## CsRbF2 (Pnma), (102) surface
r²SCAN results
surface energy γ: 0.3 J m-2

## Si3O3N2(201) (Cc)
r²SCAN results
remark: may be polar
surface energy γ: 2.3 J m-2

## La2LiAsO6(10-14) (R-3)
r²SCAN results
surface energy γ: 1.1 J m-2

## Tl2GeO3(310) (C2/c)
r²SCAN results
remark: perhaps lowered by a distortion
surface energy γ: 0.2 J m-2

## TbGa3 (P63/mmc), (10-11) surface
r²SCAN results
surface energy γ: 1.1 J m-2

## Bi3Zr2Sc3(0001) (P63/mcm)
r²SCAN+rVV10 results
surface energy γ: 1.3 J m-2

## Mn2Co3Ge (P-3m1), (11-21) surface
r²SCAN results
surface energy γ: 2.3 J m-2

## Nb3ZrSiS4(110) (I4/mcm)
r²SCAN results
surface energy γ: 0.0 J m-2